{"formula": "ZrSe2.667S0.333", "sg": "No. 11", "case": "random mixed crystal", "xc": "r²SCAN+rVV10", "heat of mixing [meV per atom]": 5.3, "interaction parameter of mixing Ω_mix [eV per shared site]": 0.071, "crystal density [g/cm^3]": 5.45, "excess volume relative to Vegard's law [%]": 0.4}
{"formula": "monoclinic Ni(VO)2(PO4)2(010) surface", "sg": "No. 14", "case": "P termination above NiO4, from the bulk band edges", "xc": "r²SCAN+U", "ionization potential (IP) [eV]": 6.50}
{"formula": "orthorhombic SbP5O14", "sg": "No. 62", "case": "N_O, site 8d at 0.12 0.5 0.68", "xc": "r²SCAN with HSE06 band edges", "no. of unpaired electrons for defect charge 0": 1, "no. of unpaired electrons for defect charge -1": 0.00}
{"formula": "triclinic Lu2Ge2O7", "sg": "No. 2", "case": "Mg_Lu, site 2i at 0.23 0.45 0.24", "xc": "r²SCAN with HSE06 band edges", "remark": "further charges may be stable", "no. of unpaired electrons for defect charge 0": 1, "no. of unpaired electrons for defect charge -1": 0.00}